Simulation summary

When intermetallic La₁₁In₉Al₄ (No. 65) is calculated with DFT-r2SCAN, the theoretical band gap is 0.00 eV.